WMo3S8 in Pmm2 by PBE+D3(BJ) -> wavenumber of the lowest-lying optical phonon at the Brillouin zone centre (negative if imaginary) 33.86 1/cm, direction-averaged optical dielectric constant 12.46, n$_{avg}$ (long-wavelength limit, mean over directions) 3.530
intermetallic AlVRe$_2$ in F-43m, uniaxial [001] strain of +3%, laterally clamped by PBEsol -> mean NN distance 2.657 Å, min. Al–1NN distance 2.657 Å, maximum distance from Al to its first-shell neighbors 2.657 Å